First-principles data

| crystal | case | method | remark | N 1s core-level shift (CLS) referenced to N bonded to 2 C and Ti in a free Ti(NMe2)4 molecule [eV] |
|---|---|---|---|---|
| bare amorphous InGaZnO4 | N atom (bonded to 2 C and Ti; one of 2 alike) of intact adsorbed Ti(NMe2)4, coverage 0.86 per nm² | PBEsol ΔSCF on r2SCAN+rVV10 geometries | not checked against measurements; one small patch, and a learned potential made the glass; at best metastable, as a reacted form is lower | 0.59 |